Computed values

[rev-vdW-DF2+SOC] L12 Co3Pt: net magnetic moment = 1.33 μB/atom
[DFT-PBEsol] Sc3Co2Ga [P4/mmm], -1.2% uniaxial strain along [001]: net magnetic moment = 0.11 μB/atom
[DFT (r2SCAN)] CoCr2SnO6 [R3]: net magnetic moment = 0.30 μB/atom
[DFT-PBEsol] Sc3Co2Sn [P4/mmm]: net magnetic moment = 0.05 μB/atom